Calculated properties

[DFT-r2SCAN] cubic Ti3Te [Pm-3n, #223]: density of states within about 0.4 eV of the Fermi level = 1.278 states/eV per atom
[DFT-r2SCAN] β-MoB [Cmcm], Au substituting for Mo, 12.5% Au: lattice constant a = 3.224 Å, lattice constant b = 8.498 Å, lattice constant c = 3.070 Å, mean distance from the doped site to its 7 nearest neighbours = 2.450 Å, change in volume per atom = 2.104 %
[TM] MoMnIrSi [F-43m] (remark: doubtful): density of states within about 0.2 eV of the Fermi level = 0.307 states/eV per atom, mean Fermi velocity = 3.495 10⁵ m/s, spin polarisation near the Fermi level = 37.10 %, largest spin moment on one atom = 2.606 μB
[PET-OMat-S (machine-learned potential)] Hf2ZrCrN4 [Pmmm]: volume = 11 Å³ per atom